{"compound": "Co2PtNi3", "space_group": "P3m1", "system": "-3.6% biaxial strain in the (0001) plane, other dimensions held", "method": "AM05", "calculated VBM–CBM gap [eV]": 0.00}
{"compound": "Ta3Pd", "space_group": "Pm-3n", "method": "EAM (force field)", "arithmetic mean of the Voigt and Reuss shear moduli [GPa]": 48.31, "VRH Young's modulus [GPa]": 132.9, "elastic modulus C11 [GPa]": 301.4, "elastic modulus C12 [GPa]": 116.7, "elastic modulus C44 [GPa]": 30.34, "polycrystalline Poisson's ratio ν (Hill average)": 0.376}
{"compound": "Zr2VNiGe2", "space_group": "P-4m2", "method": "DFT (PBEsol)", "density [g/cm3]": 7.525, "average nearest-neighbor distance ⟨d_NN⟩ [Å]": 2.584, "a-axis length [Å]": 3.762, "lattice parameter c [Å]": 6.821, "avg. NN distance at the Ni site (8 neighbors) [Å]": 2.582}
{"compound": "Ag3Lu2Y", "space_group": "P4/mmm, No. 123", "method": "DFT (PBEsol)", "formation enthalpy [eV/atom]": -0.33}
{"compound": "Cu2O", "space_group": "P42/mnm, No. 136", "method": "rev-vdW-DF2", "electronic DOS in a window of about ±0.2 eV centered on the Fermi energy [states/eV per atom]": 0.122}
{"compound": "W8Ta", "space_group": "I4/mmm, No. 139", "method": "MACE-MPA-0 (machine-learned potential)", "remark": "without LO-TO splitting", "highest optical phonon frequency at Γ [cm-1]": 197}
{"compound": "In2Mo2C", "space_group": "P63/mmc, No. 194", "method": "DFT (PBEsol)", "formation enthalpy [eV/atom]": -0.07}
{"compound": "Zn4GeSb3", "space_group": "Pm-3m", "method": "HSE06 hybrid DFT", "remark": "doubtful", "electronic DOS in a window of about ±0.2 eV centered on the Fermi energy [states/eV per atom]": 0.353}
{"compound": "AlB4N3P2", "space_group": "R3m, No. 160", "method": "PET-MAD-S 1.6 (machine-learned potential)", "arithmetic mean of the Voigt and Reuss shear moduli [GPa]": 142.9, "VRH Young's modulus [GPa]": 352.1, "elastic modulus C11 [GPa]": 374.6, "elastic modulus C12 [GPa]": 171.2, "elastic modulus C13 [GPa]": 71.41, "elastic modulus C33 [GPa]": 606.4}
{"compound": "Pt5Ta", "space_group": "P-62m, No. 189", "method": "DFT (PBEsol)", "mean atomic volume [Å³ per atom]": 15.3}
{"compound": "NbIr3", "space_group": "Pm-3m", "method": "TM", "electronic DOS in a window of about ±0.2 eV centered on the Fermi energy [states/eV per atom]": 0.367, "⟨v_F⟩ [10⁵ m/s]": 6.235}
{"compound": "Ga3Se2S", "space_group": "P3m1, No. 156", "method": "r2SCAN+D3(BJ)", "m_h* (harmonic average over directions) [m0]": 0.370}